RbBrCl2 in R-3m, +2% biaxial strain in the (0001) plane, other dimensions held by evGW@r²SCAN -> computed lowest direct bandgap 6.605 eV
rhombohedral Ti3HfS8 in R-3m, no. 166 by r²SCAN+D3(BJ) -> computed lowest direct bandgap 0.312 eV